formula	theory	remark	result
amorphous Si<sub>0.7</sub>La<sub>0.3</sub>O<sub>1.85</sub>	a learned potential	-	density 3.531 g/cc; number density of atoms 66.66 atoms/nm³; mean coordination of the cations 4.871
amorphous Zn<sub>0.59</sub>Ge<sub>0.21</sub>Hf<sub>0.14</sub>Sn<sub>0.06</sub>O<sub>1.41</sub>	r²SCAN+rVV10	a learned potential made the glass	density 6.049 g/cc; modulus of elasticity 97.8 GPa; average cation coordination 4.68; bond length averaged over all bonds 1.975 Å; formation energy E<sub>f</sub> -2.01 eV atom⁻¹
amorphous Ge<sub>0.28</sub>As<sub>0.22</sub>Sb<sub>0.05</sub>Se<sub>0.45</sub>	r²SCAN	a learned potential made the glass	total dielectric constant (electronic + ionic) 15.1
amorphous Si67B23P10 oxide	r²SCAN	a learned potential made the glass	total dielectric constant (electronic + ionic) 3.81
amorphous Hf82Lu18 oxide	r²SCAN+rVV10	a learned potential made the glass	density 9.563 g/cc; modulus of elasticity 152 GPa; average cation coordination 6.49; bond length averaged over all bonds 2.136 Å; formation energy E<sub>f</sub> -3.75 eV atom⁻¹
amorphous silicon boron oxynitride (B/(Si+B) = 0.24, N/(N+O) = 0.08)	r²SCAN+rVV10	a learned potential made the glass	density 2.140 g/cc; modulus of elasticity 58.7 GPa; average cation coordination 3.74; bond length averaged over all bonds 1.585 Å; formation energy E<sub>f</sub> -2.68 eV atom⁻¹
amorphous Zn<sub>0.4</sub>B<sub>0.24</sub>Ge<sub>0.18</sub>Si<sub>0.18</sub>O<sub>1.48</sub>	r²SCAN with HSE06's shift	a learned potential made the glass	refractive index at 633 nm 1.699
amorphous silicon tantalum titanium oxynitride (Ta/(Si+Ta+Ti) = 0.45, Ti/(Si+Ta+Ti) = 0.1, N/(N+O) = 0.34)	a learned potential	-	density 5.170 g/cc; number density of atoms 70.59 atoms/nm³; mean coordination of the cations 4.631